LaBa2SbO6 [R-3, no. 148], (0001) plane strained biaxially by -1.5%, remaining dimensions unchanged
functional: DFT (PBEsol)
lowest optical phonon at the zone centre (negative if imaginary): -26.48 cm⁻¹
mean electronic relative permittivity: 4.374
long-wavelength refractive index (mean over directions): 2.091
birefringence (extraordinary less ordinary index): -0.026

TiGeSi2O8 [P3, no. 143]
functional: PET-OMAD-S (machine-learned potential)
lowest optical phonon at the zone centre (negative if imaginary): -38.10 cm⁻¹

Co3PtCu [R3m]
functional: EAM (force field)
lowest optical phonon at the zone centre (negative if imaginary): 55.93 cm⁻¹

C7H10O5 [P21, no. 4], under an applied pressure of 1.5 GPa
functional: PET-OMAD-S+D3(BJ) (machine-learned potential)
lowest optical phonon at the zone centre (negative if imaginary): 50.52 cm⁻¹

ZnHgCd2S4 [R3m, no. 160]
functional: MACE-MPA-0 (machine-learned potential)
lowest optical phonon at the zone centre (negative if imaginary): 27.13 cm⁻¹

TiRu6Si5 [Cmmm]
functional: DFT (PBEsol)
lowest optical phonon at the zone centre (negative if imaginary): 88.76 cm⁻¹

Ta3HfC3Si [R3m, no. 160]
functional: MACE-MPA-0 (machine-learned potential)
lowest optical phonon at the zone centre (negative if imaginary): 61.87 cm⁻¹

CdNi2Sc3 [P4/mmm, no. 123]
functional: HSE06 hybrid DFT
lowest optical phonon at the zone centre (negative if imaginary): 79.22 cm⁻¹

NiPtBa2Sb2 [P-6m2, no. 187]
functional: MACE-MPA-0 (machine-learned potential)
lowest optical phonon at the zone centre (negative if imaginary): 34.44 cm⁻¹

Pd6TiY2 [P6/mmm, no. 191]
functional: MACE-MPA-0 (machine-learned potential)
lowest optical phonon at the zone centre (negative if imaginary): -58.25 cm⁻¹

CoPd6 [C2/m, no. 12]
functional: DFT (PBEsol)
lowest optical phonon at the zone centre (negative if imaginary): 106.8 cm⁻¹

AlGaSc2N4 [I-4, no. 82], uniaxial strain ε = +1.5% along [110]
functional: DFT (PBEsol)
lowest optical phonon at the zone centre (negative if imaginary): 223.4 cm⁻¹
mean electronic relative permittivity: 6.251
long-wavelength refractive index (mean over directions): 2.500